At the SevenNet-l3i5 (machine-learned potential) level, a Ge_i^0 center in GeSb2SeTe3 in R3m (28-atom host supercell, chemical potentials taken from the elemental phases) (remark: doubtful: it includes the strain energy of another functional's geometry) shows an E_form of 0.88 eV.

According to r2SCAN, a neutral O vacancy (next to 1 Sn and 1 Zr) in Ba3ZrSnO7 in I4mm (24-atom cell, from the pure elements) (remark: doubtful: it includes the strain energy of another functional's geometry) has an E_form of 5.08 eV.